First-principles data

With PBEsol+D3(BJ), we obtain for ordered CsCl$_{0.5}$Br$_{0.5}$ (space group R-3m) (remark: doubtful) a direction-averaged hole mass m$_{h}$ (harmonic mean) of 1.722 mₑ.

With PBE, we obtain for EuTa$_{2}$O$_{6}$ (space group P4/mmm) ((001) biaxial strain, ε = -2.4%) a DOS within ~0.2 eV of E$_{F}$ of 0.417 states/eV per atom, a DOS spin polarization near E$_{F}$ of 82.10 %, a max. atomic spin moment m$_{s}$ of 6.481 μ_B, an elastic strain energy of 21.96 meV per atom and an average in-plane stress (tensile positive) of -10.36 GPa.

With PBE, we obtain for CuGaTi$_{2}$O$_{6}$ (space group R3) (+1.6% strain along [1-100], no Poisson relaxation) an average nearest-neighbor distance of 1.922 Å, a shortest Ga–X distance (X in the first shell) of 1.973 Å and a largest Ga–ligand distance in the first coordination shell of 2.130 Å.

With HSE06, we obtain for tetragonal Sr2RuSnO6 (space group P4/mmm, tetragonal) a magnetization M of 0.20 μB/atom.

Calculations on lutetium tantalate (LuTaO$_{4}$) (space group P-4m2) with MACE-MPA-0+D3(BJ) (machine-learned potential) yield a wavenumber of the lowest-lying optical phonon at the Brillouin zone centre (negative if imaginary) of -91.75 cm⁻¹.

Calculations on Mo$_{5}$Cr$_{2}$ (space group Fmmm) ((001) biaxial strain, ε = +2%) with revPBE yield a DOS within ~0.2 eV of E$_{F}$ of 0.753 states/eV per atom.

Calculations on CsBiF4 (space group R-3m) (at 3 GPa) with r2SCAN yield a theoretical band gap of 5.18 eV.

With LDA, we obtain for titanium orthosilicate (TiSiO$_{4}$) (space group Cmmm) (+3% (001) biaxial strain, out-of-plane dimension fixed) (remark: without LO-TO splitting) a top zone-centre optical mode of 796 cm⁻¹.